DFT results

Q: What does r2SCAN+rVV10 give for triclinic GdPSe₂S₂ (No. 2)?
A: The nearest neighbours (P–S) is 2.06 Å, the nearest neighbours (P–Se) is 2.15 Å and the nearest neighbours (Gd–S) is 2.83 Å.

Q: What does DFT-r2SCAN give for Zr2BeAs (P21/m)?
A: The quadrupole coupling size (As) is 18.6 MHz and the highest NQR line (As) is 9.35 MHz.

Task: estimate the DFT-r2SCAN result for tetragonal KNaGdTaO₅ (No. 129).
Answer: effective density of valence states at 300 K 5.9e+19 per cm³, distance to the next valence band of its spin 0.62 eV and distance to the valence top of the other spin 0.57 eV

Q: What does DFT-r2SCAN give for the 119Sn Mössbauer spectrum of monoclinic La₂CuSn₂ (No. 12)?
A: The mean isomer shift against CaSnO3 or SnO2 is 1.87 mm/s.